rhombohedral NaYIn2Cl6 (R3)
functional: GGA-PBEsol
static dielectric constant ε0: 14.9

K2Li2SnTe4 (C222)
functional: GGA-PBEsol
remark: doubtful
static dielectric constant ε0: 12.6